When a Cd dopant on an In site in LaNi2In (Pmma) (1 out of 8) is calculated with DFT-HSE06, the mean density of states in a window of roughly ±0.4 eV centred on E_F is 0.418 states/eV per atom.
When V substituting for Ta in TiTaW6 (P4/mmm) (1 in 4) is calculated with DFT-PBEsol, the mean density of states in a window of roughly ±0.4 eV centred on E_F is 0.584 states/eV per atom.
We ran DFT-r2SCAN on the (100) facet of Mg3WRh4 (I4/mmm) (d_slab = 4.3 Å) and found that its surface energy γ is 1.7 J/m².
We ran DFT-HSE06 on the (010) facet of ordered Ta0.5Nb0.5W3 (Imm2) (d_slab = 11.2 Å) and found that its work function is 4.8 eV.